We ran MS1 on NaGeP in R3m and found that its hole mass (harmonic mean over directions) is 0.492 m_e. When Ca3CdO4 in Pmmm is calculated with vdW-DF2, the hole mass (harmonic mean over directions) is 1.194 m_e.